1. La₅AlS₄ (space group I4/m): r2SCAN+rVV10 states at the Fermi level per eV per atom of its element (La 5d) 0.50, states at the Fermi level per eV per atom of its element (La 4f) 0.11, states at the Fermi level per eV per atom of its element (Al 3p) 0.48, states at the Fermi level per eV per atom of its element (S 3p) 0.052
2. TbFeGe₂ (space group P2₁/m): r2SCAN electrons per atom (filled shells, Ge 4p) 2.9, band centre from the Fermi level (filled shells, Ge 4p) -3.42 eV
3. C₆H₁₄ClNO (space group P2₁): r2SCAN+rVV10 mean Bader basin volume (C) 7.9 Å³, mean Bader basin volume (H) 6.1 Å³, mean Bader basin volume (O) 14.0 Å³, mean Bader basin volume (N) 11.1 Å³, mean Bader basin volume (Cl) 35.5 Å³
4. LaScZn3 (space group Cmcm): r2SCAN mean Bader basin volume (La) 23.0 Å³, mean Bader basin volume (Sc) 13.7 Å³, mean Bader basin volume (Zn) 22.9 Å³
5. Zr₄AuZnC₂ (space group P6̄m2): r2SCAN absorption of a small sphere in water (400 to 700 nm) 15 μm²/μm³, absorption of a small sphere in water (700 to 1350 nm) 8.0 μm²/μm³
6. BaRh₂Bi₂ (space group P2₁/m): r2SCAN+rVV10 mean Bader charge (Ba) 1.26 e, mean Bader charge (Rh) -0.69 e, mean Bader charge (Bi) 0.06 e
7. MgRh2Bi (space group Fm-3m): r2SCAN sizes of spin moments (with spin-orbit coupling, Rh) 0.42 μB, net spin moment (with spin-orbit coupling) 0.85 μB per formula unit
8. Mg₂IrZn (space group Pmmn): r2SCAN reflectance (450 nm) 57 %, reflectance (550 nm) 61 %, reflectance (633 nm) 61 %, reflectance (650 nm) 61 %
9. CaRuB₄ (space group Cmmm): r2SCAN interband ε2 (3 eV) 13, interband ε2 (5 eV) 7.2
10. cubic perovskite LaNiO₃: r2SCAN+U nearest neighbours (Ni–O) 1.92 Å, nearest neighbours (La–O) 2.71 Å
11. PuS₂O₉ (space group P1̄): r2SCAN hole mass (at 5° from [1−11]) 15 m_e
12. La₃As₂Te (space group P3̄m1): r2SCAN+rVV10 elastic constant (C11) 118 GPa, elastic constant (C12) 35.7 GPa, elastic constant (C13) 49.9 GPa, elastic constant (C33) 102 GPa, elastic constant (C44) 54.7 GPa, elastic constant (C14) 21.0 GPa
13. Rb₄CaPu₃O₁₂ (space group Im3̄m): r2SCAN shifted to the HSE06 gap direct absorption at 589 nm 0.00 per μm, efficiency of an ideal solar cell 0.5 μm thick by direct absorption 15.2 %
14. ScAuSi (space group P6₃mc): r2SCAN mean Bader basin volume (Sc) 10.9 Å³, mean Bader basin volume (Au) 25.0 Å³, mean Bader basin volume (Si) 17.5 Å³
15. CaIr₂Al₉ (space group P6/mmm): r2SCAN field gradient Vzz (Ca) -0.89 ×10²¹ V/m², field gradient's asymmetry (Ca) 0.00, quadrupole coupling size (Ca) 0.874 MHz, highest NQR line (Ca) 0.187 MHz
16. ZnF₆ (space group P1̄): r2SCAN+rVV10 electron mass (at 17° from the normal to the ab plane) 0.81 m_e, electron mass (at 27° from [1−10]) 4.7 m_e, electron mass (at 15° from [110]) 9.3 m_e
17. Pb₄MgTiNb₂O₁₂ (space group Pmm2): r2SCAN electron mass (along b) 0.81 m_e, electron mass (along c) 1.9 m_e, electron mass (along a) 2.7 m_e
18. CuAg₃In (space group P1̄): r2SCAN states at the Fermi level 0.26 per eV per atom
19. NdRhSn (space group P6̄2m): r2SCAN shear modulus 33.3 GPa, Young's modulus 90.6 GPa, Poisson ratio 0.36, density 9.11 g/cm³, hydrostatic bulk modulus 108 GPa, universal anisotropy index 0.61
20. Fe(H3PO4)2(H2PO4)2 (space group P-1): r2SCAN+U+rVV10 nearest neighbours (H–O) 0.98 Å, nearest neighbours (P–O) 1.51 Å, nearest neighbours (Fe–O) 2.07 Å
21. Y₂Ru₃Ga₅ (space group Ibam): r2SCAN nearest neighbours (Ru–Ga) 2.46 Å, nearest neighbours (Y–Ru) 2.95 Å
22. rhombohedral Cr₂Se₃: r2SCAN reflectance (450 nm) 37 %, reflectance (550 nm) 38 %, reflectance (633 nm) 34 %, reflectance (650 nm) 34 %
23. Li₂CrP₂O₇ (space group P2₁): r2SCAN+U magnetic moment 0.3 μB per atom
24. Y₅Zn₂Bi (space group I4/mcm): r2SCAN states at the Fermi level 0.63 per eV per atom